Calculated properties

| compound | case | theory | remark | work function with the adsorbate [eV] |
|---|---|---|---|---|
| Mo(110) with one threefold-site O atom per two top-layer Mo atoms (2×1 periodicity) | reacted HBr (split into Br (on Mo) and H (on Mo)), coverage 0.89 per nm² | r2SCAN on r2SCAN+rVV10 geometries | other products may be lower | 5.14 |
| clean, distorted cubic TaN(100) surface | reacted B2H6 (rearranged), coverage 0.65 per nm² | r2SCAN on r2SCAN+rVV10 geometries | the thin slab distorts; the surface is metastable, as it has a lower form; other products may be lower | 3.54 |
| bare Ir(111) | intact adsorbed Si(OEt)4, coverage 0.98 per nm² | r2SCAN on r2SCAN+rVV10 geometries | - | 4.20 |
| pristine ruthenium (0001) substrate | adsorbed product of the step Co(C5H5)(CO)* → Co(C5H5)* + CO* (earlier: CoCp(CO)2 dissociates at its bond to CO), coverage 0.99 per nm² | r2SCAN on r2SCAN+rVV10 geometries | not fully relaxed in its magnetic state; may be in another magnetic state; the product may have lower forms | 4.78 |
| pristine rhodium (111) substrate | intact adsorbed thiophene, coverage 1.01 per nm² | r2SCAN on r2SCAN+rVV10 geometries | at best metastable, as a reacted form is lower | 4.15 |
| bare TiN(100) | intact adsorbed SiHCl3, coverage 0.86 per nm² | r2SCAN on r2SCAN+rVV10 geometries | at best metastable, as a reacted form is lower | 3.49 |
| pristine tungsten (110) substrate | adsorbed product of the step MoCl5 → MoCl4* + Cl*, coverage 0.88 per nm² | r2SCAN on r2SCAN+rVV10 geometries | the product may have lower forms | 4.42 |
| pristine cobalt (0001) substrate | reacted O3 (split into 3 × O (on Co)), coverage 1.19 per nm² | r2SCAN on r2SCAN+rVV10 geometries | other products may be lower | 5.45 |
| bare RuAl(110) | reacted Cl2 (split into 2 × Cl (on Al and Ru)), coverage 1.00 per nm² | r2SCAN on r2SCAN+rVV10 geometries | other products may be lower | 4.86 |
| pristine aluminum (111) substrate | adsorbed product of the step MoO2Cl2 → MoO2Cl* + Cl*, coverage 0.91 per nm² | r2SCAN on r2SCAN+rVV10 geometries | not fully relaxed in its magnetic state; the product may have lower forms | 5.05 |
| bare Cu(111) | reacted BrF3 (split into Br (on Cu) and 3 × F (on Cu)), coverage 1.14 per nm² | r2SCAN on r2SCAN+rVV10 geometries | other products may be lower | 5.49 |
| bare NiAl(110) | intact adsorbed C2H2, coverage 1.08 per nm² | r2SCAN on r2SCAN+rVV10 geometries | - | 4.46 |